Calculated properties

ωB97X-D3(BJ) predicts that gaseous NiH(dmamp) (name: (1-dimethylamino-2-methyl-2-propoxo)hydridonickel) has a q_Hirshfeld(Ni) of 0.25 e, a Hirshfeld charge of the lone H atom attached to the central Ni atom of -0.19 e, a Hirshfeld charge on the 1-dimethylamino-2-methyl-2-propoxo ligand of -0.06 e, a Hirshfeld spin population ρ_spin(Ni) of 1.70, an integrated spin density on the monoatomic H ligand of the central Ni (Hirshfeld partitioning) of 0.04 and a Hirshfeld spin population on the 1-dimethylamino-2-methyl-2-propoxo ligand of 0.26.